{"compound": "cubic indium monophosphide", "space_group": "F-43m, cubic", "system": "phosphorus vacancy defect adjacent to a tin atom occupying an indium lattice site, charge +1, spin 1/2, about Cs symmetry, nucleus: In with 4 P at 2.55 to 2.57 Å, 7.22 Å from the atom with the most spin", "method": "r²SCAN on HSE06 geometries", "remark": "this charge is never the stable one; rough, as it's sensitive to the k-mesh; the isotropic part lacks core polarization; in a test radical the isotropic part was over 25% off the all-electron value", "isotropic ¹¹⁵In hyperfine coupling a [MHz]": 55.5, "axial ¹¹⁵In hyperfine coupling b (A∥ = a + 2b) [MHz]": 2.68}
{"compound": "bixbyite In2O3", "space_group": "Ia-3", "system": "Zr on In's site next to a vacancy of In, charge -1, spin 1/2, on the In site with 6 O at a mean 2.18 Å and the In site with 6 O at a mean 2.19 Å, about C1 symmetry, nucleus: In with 6 O at 2.10 to 2.27 Å, 2.22 Å from the atom with the most spin", "method": "PBEsol on HSE06 geometries", "remark": "this charge is never the stable one; the isotropic part lacks core polarization", "isotropic ¹¹⁵In hyperfine coupling a [MHz]": -88.9, "axial ¹¹⁵In hyperfine coupling b (A∥ = a + 2b) [MHz]": -2.32}
{"compound": "indium gallium zinc oxide", "space_group": "P2/m, monoclinic", "system": "tungsten atom occupying an indium lattice site adjacent to a lithium atom occupying a zinc lattice site, Ga and Zn ordered in rows, charge 0, spin 1, on the In site with 6 O at a mean 2.19 Å, about C1 symmetry, nucleus: In with 6 O at 2.14 to 2.23 Å, 3.33 Å from the atom with the most spin, mean of 2 alike", "method": "DD-PBE0 on HSE06 geometries", "remark": "sensitive to the k-mesh; the isotropic part lacks core polarization", "isotropic ¹¹⁵In hyperfine coupling a [MHz]": 227, "axial ¹¹⁵In hyperfine coupling b (A∥ = a + 2b) [MHz]": 2.56}